First-principles data

We ran HSE06 on mobile holes (h⁺) in DyMgIn in P-62m and found that its Seebeck coefficient at 300 K (doping 1e+18 per cm³) is -11 μV/K, its Seebeck coefficient at 300 K (doping 1e+19 per cm³) is -11 μV/K, its Seebeck coefficient at 300 K (doping 1e+20 per cm³) is -11 μV/K and its Seebeck coefficient at 300 K (doping 1e+21 per cm³) is 15 μV/K.
We ran HSE06 with spin–orbit coupling on conduction-band electrons in Al2WO6 in P42/mnm and found that its Seebeck coefficient at 300 K (doping 1e+18 per cm³) is -506 μV/K, its Seebeck coefficient at 300 K (doping 1e+19 per cm³) is -310 μV/K, its Seebeck coefficient at 300 K (doping 1e+20 per cm³) is -134 μV/K and its Seebeck coefficient at 300 K (doping 1e+21 per cm³) is -36 μV/K.
We ran r2SCAN with spin–orbit coupling on conduction-band electrons in calciotantite (CaTa4O11) and found that its Seebeck coefficient at 300 K (doping 1e+18 per cm³) is -638 μV/K, its Seebeck coefficient at 300 K (doping 1e+19 per cm³) is -441 μV/K, its Seebeck coefficient at 300 K (doping 1e+20 per cm³) is -249 μV/K and its Seebeck coefficient at 300 K (doping 1e+21 per cm³) is -85 μV/K.
We ran r2SCAN with spin–orbit coupling on conduction-band electrons in Ba3Ge6O9N4 in P3 and found that its Seebeck coefficient at 300 K (doping 1e+18 per cm³) is -375 μV/K, its Seebeck coefficient at 300 K (doping 1e+19 per cm³) is -187 μV/K and its Seebeck coefficient at 300 K (doping 1e+20 per cm³) is -57 μV/K.
We ran HSE06 with spin–orbit coupling on holes in AgMgGaSe3 in Cm and found that its Seebeck coefficient at 300 K (doping 1e+18 per cm³) is 576 μV/K, its Seebeck coefficient at 300 K (doping 1e+19 per cm³) is 378 μV/K, its Seebeck coefficient at 300 K (doping 1e+20 per cm³) is 186 μV/K and its Seebeck coefficient at 300 K (doping 1e+21 per cm³) is 40 μV/K.
We ran r2SCAN with spin–orbit coupling on holes in alpha-Na2PtO3 in C2/c and found that its Seebeck coefficient at 300 K (doping 1e+18 per cm³) is 738 μV/K, its Seebeck coefficient at 300 K (doping 1e+19 per cm³) is 540 μV/K, its Seebeck coefficient at 300 K (doping 1e+20 per cm³) is 343 μV/K and its Seebeck coefficient at 300 K (doping 1e+21 per cm³) is 158 μV/K.
We ran r2SCAN with spin–orbit coupling on mobile holes (h⁺) in copper gallium telluride in P3m1 (remark: The undoped crystal's own electrons and holes change the coefficient by 10 μV/K or more up to 10²⁰ per cm³ at 300 K, up to 10²¹ at 600 K and up to 10²¹ at 900 K, and the second set's often at heavier doping and lower temperature too. Those values, of which some even have their sign reversed, hang on the overlap, and on giving electrons and holes the same relaxation time. r2SCAN can close a real gap) and found that its Seebeck coefficient at 300 K (doping 1e+18 per cm³) is -43 μV/K, its Seebeck coefficient at 300 K (doping 1e+19 per cm³) is -42 μV/K, its Seebeck coefficient at 300 K (doping 1e+20 per cm³) is -27 μV/K and its Seebeck coefficient at 300 K (doping 1e+21 per cm³) is 29 μV/K.
When conduction-band electrons in BaP10 in Cmc21 is calculated with HSE06 with spin–orbit coupling, the Seebeck coefficient at 300 K (doping 1e+18 per cm³) is -635 μV/K, the Seebeck coefficient at 300 K (doping 1e+19 per cm³) is -437 μV/K, the Seebeck coefficient at 300 K (doping 1e+20 per cm³) is -244 μV/K and the Seebeck coefficient at 300 K (doping 1e+21 per cm³) is -82 μV/K.
When mobile holes (h⁺) in calcium tetrafluoroborate in C2/m is calculated with r2SCAN with spin–orbit coupling (remark: The holes are so heavy that they may hop rather than move in bands, which the calculation assumes), the Seebeck coefficient at 300 K (doping 1e+18 per cm³) is 820 μV/K, the Seebeck coefficient at 300 K (doping 1e+19 per cm³) is 621 μV/K, the Seebeck coefficient at 300 K (doping 1e+20 per cm³) is 423 μV/K and the Seebeck coefficient at 300 K (doping 1e+21 per cm³) is 227 μV/K.
We ran HSE06 with spin–orbit coupling on conduction-band electrons in antiperovskite Sr3PbO in Pm-3m and found that its Seebeck coefficient at 300 K (doping 1e+18 per cm³) is -25 μV/K, its Seebeck coefficient at 300 K (doping 1e+19 per cm³) is -152 μV/K and its Seebeck coefficient at 300 K (doping 1e+20 per cm³) is -60 μV/K.
When mobile holes (h⁺) in Ca3SnTe4 in P4/mmm is calculated with HSE06 with spin–orbit coupling, the Seebeck coefficient at 300 K (doping 1e+18 per cm³) is 391 μV/K, the Seebeck coefficient at 300 K (doping 1e+19 per cm³) is 195 μV/K and the Seebeck coefficient at 300 K (doping 1e+20 per cm³) is 39 μV/K.
When mobile holes (h⁺) in pyroxene-type BiGaO3 is calculated with r2SCAN with spin–orbit coupling, the Seebeck coefficient at 300 K (doping 1e+18 per cm³) is 615 μV/K, the Seebeck coefficient at 300 K (doping 1e+19 per cm³) is 418 μV/K, the Seebeck coefficient at 300 K (doping 1e+20 per cm³) is 232 μV/K and the Seebeck coefficient at 300 K (doping 1e+21 per cm³) is 93 μV/K.